Computed values

PdTl2Cl6 [Fm-3m] by HSE03 => calculated band gap 2.08 eV
AgNbSe3 [Cmcm], (100) surface, 5.2 Å film by GAM => calculated band gap 0.00 eV
(100) tetragonal InAg3Ca surface [I4mm], 4.1 Å film by r2SCAN => calculated band gap 0.00 eV
(010) orthorhombic Mg2SSe surface [Pmmn], 5.3 Å film by HSE06 => calculated band gap 3.39 eV